With PBE, we obtain for the (001) surface of Co2Cu (space group P2/m) (12.3 Å film) a D(E) averaged from about 0.2 eV below to about 0.2 eV above EF of 1.049 states/eV per atom, a spin polarization near EF of -68.25 % and a maximum local spin moment of 1.772 μ_B.
Calculations on the (110) surface of WMo2 (space group I4/mmm) (8.9 Å film) with PBEsol yield a D(E) averaged from about 0.2 eV below to about 0.2 eV above EF of 0.837 states/eV per atom.
Calculations on Nb_V in VWN2 (space group Pmm2) (1 of 8 replaced) with AM05 (remark: doubtful: it includes the strain energy of another functional's geometry) yield a ΔE_sub of 0.38 eV.
Calculations on the (010) surface of SnGe4Si (space group Imm2) (6.2 Å film, hydrogen-capped) with PBEsol yield a nucleus-to-nucleus film thickness excluding hydrogen atoms of 4.125 Å and a minimum pair distance r_min (H atoms omitted) of 2.427 Å.